First-principles data

Crystal  Symmetry  Theory  Result
Ca2PdZn16  R3m  r2SCAN meta-GGA  avg. Bader charge (Ca) 1.37 e; avg. Bader charge (Pd) -0.69 e; avg. Bader charge (Zn) -0.13 e
TlAuSe  Pmma  HSE06 hybrid DFT  calculated bandgap energy 0.22 eV
GdAuPb  F-43m  r2SCAN meta-GGA  rigidity modulus 36.4 GPa; tensile modulus 94.4 GPa; Poisson's ratio (μ) 0.30; crystal density 11.7 g/cm³; bulk modulus (K) 77.5 GPa; universal elastic anisotropy (AU) 0.03
Ca3CuSn3  C2/m  r2SCAN meta-GGA  EFG Vzz (Cu) 2.01 ×10²¹ V/m²; Cu quadrupolar asymmetry parameter ηQ 0.53; magnitude of the Cu quadrupole coupling constant 10.7 MHz; highest NQR transition frequency for Cu 5.59 MHz